Simulation summary

Compound; System; Functional; Remark; Overall reaction energy, separated reactants to separated products [eV]
Mo (110), bare; "reaction C2H5O* + H2 → EtOH + H* at a full inhibitor layer of ethanol (bound by EtOH → C2H5O* + ½ H2; 5.9 per nm²), 1.54 nm² cell"; r2SCAN+rVV10; "this method missed its lab check on layers' densities and losses; the reference surface relaxed to a lower form"; 0.46